According to TASK on r2SCAN geometries, R3m-phase InGaZnO₄ doped on the In site at Sb/(Sb + In) = 25 at.% (3.1×10²¹ Sb atoms/cm³) (layered Ga/Zn ordering, periodically repeated neutral impurities, r2SCAN lattice of the pure host crystal, spin-orbit coupling not included) (remark: not checked against measurements) has a conduction band velocity normalized to the undoped band's at the level one electron per dopant would reach (corrected for the dopant array's band folding) of 0.92, a spectral weight of the unfolded conduction band at the hypothetical E_F for n = N_dopant of 75 %, an antimony admixture in the conduction band at the level reached if each dopant gave one electron of 7.4 % and a fraction of the conduction band on the replaced host atom prior to doping, at the filling level for one electron per dopant of 5.8 %.
According to DFT (r2SCAN), 3.12 cat.% Ca-doped tetragonal Hf₀.₅Zr₀.₅O₂ (P42/nmc) with 1.56% compensating plus 3.12% uncompensated vacancies on the O sites (zero external stress, random alloy modelled by one Zr₁₆Hf₁₅CaO₆₁ SQS) (remark: not checked against measurements; the tetragonal cell is distorted, and is tetragonal only on average; the atoms moved further after the cell was relaxed, which leaves some stress) has an average high-frequency dielectric constant ε_∞ of 5.22.
According to optB88-vdW//rev-vdW-DF2, the reaction CH3C(C)C(CH)CH3* → CH3C(C)C(C)CH3* + H* on Ru(10-11) (remark: the same calculation in rev-vdW-DF2 missed its lab check) has an activation energy (E_a) relative to the adsorbed reactant state of 0.44 eV.
At the transition-state theory on HSE06-D3(BJ)//r2SCAN+rVV10 level, the reaction NH2* + BuNH2 → C4H10N* + NH3 (BuNH2 = butylamine) on amorphous Si₃N₄ surface with 4.3 NH₂ nm⁻² and 4.3 NH nm⁻² (cell footprint 1.16 nm², gas pressure set to 10 Pa) (remark: r2SCAN+rVV10 missed its lab check on sticking probabilities; a higher saddle may lie on the way; its edge-sharing tetrahedra may be unusually reactive; one patch of a glass that a learned potential made; the slab has a lower form; with estimated vibrations) shows a log10 of the net rate per site in s⁻¹ at 150 °C, for this reaction in the absence of competing ones of -12.1, a log10 of the net rate per site in s⁻¹ at 250 °C, for this reaction in the absence of competing ones of -10.0, a log10 of the net rate per site in s⁻¹ at 350 °C, for this reaction in the absence of competing ones of -8.6 and a log10 of the net rate per site in s⁻¹ at 450 °C, for this reaction in the absence of competing ones of -7.5.
According to r2SCAN+rVV10, the reaction Si-O + HBr → Si-Br + H-O of one molecule with one Si-O bond in SiO₂ (amorphous) (for one representative 1.6 Å Si–O bond, attacked Si coordinated by 4 O, leaving O by 2 Si, Si–O–Si angle 165°) (remark: this method missed its lab check on reaction energies; a learned potential made the glass; the attacked bond doesn't fully break) has a ΔE_r with respect to the isolated gas molecule and the empty glass host (exothermic if < 0) of 1.22 eV.
According to LAK with a full core hole on r2SCAN geometries, an O atom (neighbours Zn at 1.93 Å (which has 4 O), In at 2.04 Å (5 O), In at 2.13 Å (6 O)) in In-Zn-O in the amorphous phase (In:Zn at. ratio 1:1) (melt-quench model no. 1, without defects, 1 eV smearing, energy calibration from the experimental ZnO peak position) (remark: not checked against measurements; a learned potential made the glass) has a maximum cross-section σ_max of the 1st of 4 O K-edge absorption peaks of 0.93 Mb, an O K-edge absorption cross section at the 2nd of 4 peaks of 0.69 Mb, an O K-edge NEXAFS cross section at the 3rd of 4 maxima of 0.67 Mb and a photoabsorption cross-section σ at O K-edge peak 4 of 4 of 0.68 Mb.
According to r2SCAN on r2SCAN+rVV10 geometries, an F atom (bonded to Mo, and to Al of the surface; F-Mo 2.08 Å, F-surface Al 1.82 Å; one of 2 alike) of intact adsorbed MoF6 on pristine NiAl (110) facet (adsorbed at an areal density of 1.08/nm²) (remark: partly dissociated, with a bond stretched by over 18%) has a ground-state partial charge on F from Bader analysis of -0.80 e, a final-state Bader charge of F, including the core-hole charge of -0.09 e and an increase in the adsorbate's Bader electron population with the core hole (an overestimate of the charge transfer) of 0.57.
According to CCSD(T)//PBE0-D3(BJ), the gas-phase reaction [Zn(OH)2]2 → 2 Zn(OH)2 (remark: not checked against measurements) has a dissociation enthalpy ΔH at 298 K of 167.9 kJ/mol.
According to r2SCAN+rVV10, a cubic-derived (Fm-3m) ZrO₂ (111) film with 8 layers of metal ions and vacuum on both sides (no adsorbates, symmetry imposed) (remark: not checked against measurements; keeps its phase only while its symmetry is held; the k-mesh can miss a band edge) has a bulk-referenced electron affinity (average of the two surfaces) of 3.30 eV.
At the r2SCAN + one-dimensional multiphonon theory with HSE06 coupling level, a selenium substitutional in Ge (net spin moment: 0 μB for charge +2, 1 μB for charge +1) (remark: other routes probably dominate; such values missed their lab check badly, and real capture can be far faster) shows a direct NMP hole capture cross section, 300 K, charge state +1 of 8.5e-21 cm².
According to hybrid DFT (HSE06), polar orthorhombic ZrO₂ whose cation sites are 6.25% Gd and 6.25% Ga, with 3.12% of the O sites vacant to compensate (fully relaxed, one Zr₂₈Gd₂Ga₂O₆₂ special quasirandom structure (SQS), single-domain, x_1 along the long axis and x_3 along P, with P referenced to fluorite) (remark: not checked against measurements; functionals disagree widely) has a piezoelectric stress constant e33 of 0.33 C m⁻².
At the r2SCAN-D4//ωB97X-D3(BJ) level, the gas-phase dissociation RuCpCl → RuCl + Cp (remark: not checked against measurements) shows a bond dissociation energy (BDE) at 0 K of 4.44 eV.
According to r2SCAN-D4//ωB97X-D3(BJ), gaseous GaMe2Cl (name: chlorodimethylgallium) (remark: this method's mean absolute error is over its lab check's limit) has a vertical IE of 9.60 eV.
At the hybrid DFT (HSE06) level, Co on Mo's site in free-standing monolayer 2H-MoSe2 (remark: such sites, shapes and spins missed their lab check) shows a total spin moment, charge state +2 of 1 μB, a d_NN(Co–Se), q = +2 of 2.37 Å, a Bader charge on Co (q = +2) of 0.44 e, a d_NN(Co–Se), q = +1 of 2.40 Å, a Bader charge on Co (q = +1) of 0.53 e and a d_NN(Co–Se), q = 0 of 2.43 Å.
At the HSE06 on r2SCAN+rVV10 geometries level, Sc-doped layered hexagonal GaN (8.33% of cation sites, layers held flat) (in-plane lattice fixed to that of wurtzite (0001) at -3% biaxial strain, one Ga₄₄Sc₄N₄₈ special quasirandom structure) (remark: this method missed its lab check) shows a computed E_gap (counting any defect levels) of 3.0 eV.
At the transition-state theory on RPBE level, a single Co adatom at an A step (with a square microfacet) of Co(0001) (remark: the same calculation in r2SCAN+rVV10 missed its lab check on barriers; only a scale, as the barrier is under 3 kT) shows an intralayer hop rate per path on the terrace, 250 °C of 1.9e+11 s⁻¹ and an intralayer hop rate per path on the terrace, 400 °C of 3.4e+11 s⁻¹.
According to rev-vdW-DF2//r2SCAN+rVV10, the reaction Ta(NMe2)5 → TaC8H24N4* + C2H6N* (Ta(NMe2)5 = pentakis(dimethylamido)tantalum) on Mo(110) (clean surface) (slab cell with a surface area of 1.12 nm²) (remark: r2SCAN+rVV10 missed its lab check on barriers; the saddle may be that of another motion) has an apparent activation energy relative to the separated reactants of -0.92 eV.
At the DFT (r2SCAN) level, Gd,Ta-codoped polar orthorhombic Hf₀.₅Zr₀.₅O₂ (Pca2₁) with 12.5% Gd and 12.5% Ta on the cation sites (zero stress, one Hf₁₂Zr₁₂Gd₄Ta₄O₆₄ SQS supercell, coherent switching, oxygen moving across the cation planes, Pbcm pathway) (remark: the same calculation in r2SCAN+rVV10 missed its lab check; real films switch at far lower fields) shows an intrinsic coercive field from the maximum slope of the switching path, forward of 15.7 MV/cm and an ideal coercive field from the steepest point of the switching energy profile, backward of 16.1 MV/cm.
According to DFT (r2SCAN), an O atom (bonded to 1 In and 3 Zn at 1.89 to 2.20 Å) in In-Zn-O in the amorphous phase (In:Zn at. ratio 1:2) (quenched sample no. 2, free of defects) (remark: such values missed their lab check; a learned potential made the glass) has a C_Q (e²qQ/h) of ¹⁷O of -2.21 MHz and an asymmetry parameter η of the electric field gradient tensor of 0.55.
According to rev-vdW-DF2, adsorbed NH + adsorbed O → adsorbed OH + adsorbed N over Rh(211) has a transition-state N–H bond length for the bond being broken of 1.25 Å, a H···O distance in the TS geometry (bond making) of 1.24 Å, a magnitude of the TS imaginary frequency with the slab atoms held fixed of 1209 cm⁻¹, a net Bader charge of the adsorbate at the transition state of -1.14 e and a ZPE correction to the forward barrier of -0.11 eV.
At the PBEsol + Landauer transport level, the Σ3 (55-4)/(-1-18)[1-10] asymmetric tilt grain boundary in bcc Ta (remark: the same calculation in r2SCAN missed its lab check) shows an ASR (area-specific resistance) of 0.497 fΩ m², an average probability that an electron coming from the (554̄) grain is reflected of 46.5 %, an average probability that an electron coming from the (1̄1̄8) grain is reflected of 47.7 % and a Landauer conductance per unit area of 0.9471 ×10¹⁵ S/m².
According to transition-state theory on optB88-vdW//r2SCAN+rVV10, bis(diethylamino)silane adsorbed on a full inhibitor layer of aniline (bound by aniline → C6H6N* + ½ H2; 2.0 per nm²), less one molecule per cell, on W(110) (clean surface) (slab cell with a surface area of 1.48 nm²) (remark: not checked against measurements; with estimated vibrations) has an Arrhenius desorption activation energy of the intact molecule at 250 °C of 3.64 eV, a log10 of the first-order rate constant for molecular desorption in s⁻¹ at 150 °C of -22.9, a log10 of the first-order rate constant for molecular desorption in s⁻¹ at 250 °C of -14.6 and a log10 of the first-order rate constant for molecular desorption in s⁻¹ at 350 °C of -9.0.
At the DFT (r2SCAN) level, germanium at the aluminum position next to the aluminum vacancy in alpha-Al₂O₃ [R3̄c] (minimum-energy geometry along the jump path) (remark: a rival form or path lies close; not checked against measurements) shows an algebraically smallest eigenvalue of P_ij, the elastic dipole tensor, in the -2 charge state with E_F at the valence-band edge (positive if the crystal expands) of 2.4 eV, a P_2 (principal elastic dipole components ordered P_1 ≤ P_2 ≤ P_3, positive = expansive), q = -2, E_F = E_VBM of 13.1 eV and a largest elastic dipole eigenvalue at charge -2, Fermi energy at the valence-band maximum (positive if the lattice expands) of 13.1 eV.
At the rev-vdW-DF2 level, the reaction Ti(N(CH3)2)* + H* → Ti* + HN(CH3)2* on Si-terminated C54-TiSi2(111) (remark: this method puts whole depositions too far uphill) shows an energy of reaction with all species adsorbed separately of 0.68 eV.
At the DFT-LDA level, antipolar orthorhombic (Pbca) ZrO2 with Y on 12.5% of the cation sites and compensating vacancies on 3.12% of the O sites, with the dopants filling adjacent cation planes in turn, normal to the polar phase's b axis (Zr₂₈Y₄O₆₂ periodic cell, no epitaxial constraint, relaxed lattice) (remark: not checked against measurements; the polar phase is strongly distorted) shows an E − E_Pca2_1 of -1.0 meV per formula unit.
At the CCSD(T)//ωB97X-D3(BJ) level, the reaction SnCl(NH₂)₃(g) + e⁻ → Sn(NH₂)₃⁺(g) + Cl(g) + 2e⁻ (remark: not checked against measurements; a structure keeps a stray imaginary mode) shows an E_th (thermochemical, 0 K) of 10.54 eV.
According to r2SCAN-D4//ωB97X-D3(BJ), gaseous Mn(CO)4⁺ (quintet, cation of: tetracarbonylmanganese) (remark: the singlet is spin-contaminated, so the true gap may differ much; a ground state's spin is unsure) has an electronic energy of the S = 0 state relative to the S = 2 state of -0.07 eV.
At the DFT (PBEsol) level, Ca3Ir4Ge4 [I-43m] (r2SCAN structure) shows a G/A (ballistic) across (001) of 0.249 ×10¹⁵ S/m², a G/A (ballistic) across (110) of 0.250 ×10¹⁵ S/m² and a G/A (ballistic) across (111) of 0.252 ×10¹⁵ S/m².
According to r2SCAN with spin–orbit coupling, hexagonal CsC₈ [P6/mmm] (structure optimized with r2SCAN) has an average Fermi velocity of 6.86 ×10⁵ m/s.
At the PBEsol with a finer k-mesh on r2SCAN+rVV10 geometries level, the TiN/Al₀.₆₇Sc₀.₃₃N/TiN stack in short circuit ((0001)-oriented wurtzite film, Ti-terminated (111) electrodes) (8 cation planes thick, ordered alloy with zigzag chains of the rarer cation, rock-salt TiN strained to fit the film, abrupt single-domain model, with 1 N added for each outermost cation at its top interface, at the top electrode) (remark: the same calculation in r2SCAN+rVV10 missed its lab check; the electrode is strained by up to 5.6%; an electrode reconstructed; includes any change in the interface's bonding) shows an electron barrier change ΔΦ_n upon polarization switching (away from the electrode minus toward it) of 0.05 eV.
According to r2SCAN with HSE06 band edges, nitrogen at an interstitial site in rhombohedral AlF₃ (remark: a lower state may be missing; such peaks were too low in GaN) has an E_em (radiative h⁺ capture, initial charge -1) of 5.38 eV.
According to DFT (r2SCAN), Gd-doped, O-deficient tetragonal HfO₂ (P42/nmc) with Gd on 6.25% of cation sites and compensating vacancies on 1.56% of O sites (ε_xx = ε_yy = +3% referred to the polar phase's (111) plane, this phase's own lowest-energy orientation, one SQS realization, Hf₃₀Gd₂O₆₃) (remark: not checked against measurements; the tetragonal cell is distorted, and is tetragonal only on average; 4f levels left out) has a computed E_gap (counting any defect levels) of 4.8 eV.